DFT results

With r2SCAN on HSE06 geometries, we obtain for Ca on Al's site next to Ga on Al's site in wurtzite AlN (space group P63mc) (charge 0, spin 1/2, about C1 symmetry, nucleus: Ga with 4 N at 1.91 to 1.95 Å, part of the defect, 1.95 Å from the atom with the most spin) (remark: the isotropic part lacks core polarization; in a test radical the isotropic part was over 25% off the all-electron value) an A$_{iso}$(⁶⁹Ga) of -91.0 MHz and a dipolar hyperfine coupling T(⁶⁹Ga) (A∥ = A$_{iso}$ + 2T) of 2.29 MHz.

Calculations on the (Ca$_{\mathrm{Ga}}$ + In$_{\mathrm{Ga}}$) complex in wurtzite gallium nitride (charge +1, spin 1, about Cs symmetry, nucleus: Ga with 4 N at 1.93 to 1.95 Å, 4.67 Å from the atom with the most spin, mean of 2 alike) with HSE06 (remark: the isotropic part lacks core polarization) yield an A$_{iso}$(⁶⁹Ga) of -5.53 MHz and a dipolar hyperfine coupling T(⁶⁹Ga) (A∥ = A$_{iso}$ + 2T) of 1.62 MHz.